Calculated properties

- layered hexagonal (held flat) ZnO with Cd on 8.33% of the cation sites, stress-free, one quasi-random Zn44Cd4O48 cell: r2SCAN+rVV10 average Bader charge of Zn 1.31 e, average Bader charge of Cd 1.23 e, average Bader charge of O -1.30 e